Computed values

HSE06 hybrid DFT gives the H-La pair (H_{i}–La_{Zr}) in HfZrO4 in Pc (polar orthorhombic phase, Hf and Zr in alternate (001) planes, charge -1, spin 1/2, about C1 symmetry, nucleus: Zr with 7 O at 2.12 to 2.38 Å and 1 H at 2.43 Å, with the most spin) (remark: hardly checked against measurements for such a metal; this charge is never the stable one; much of the isotropic part may be the PAW potential's error; the isotropic part is numerically unsure by about 3 MHz; the orbital term is left out, and may be large; the isotropic part lacks core polarization) a principal ⁹¹Zr hyperfine value (smallest in size) of 56.1 MHz, a principal ⁹¹Zr hyperfine value (middle in size) of 83.1 MHz and a principal ⁹¹Zr hyperfine value (largest in size) of 103 MHz.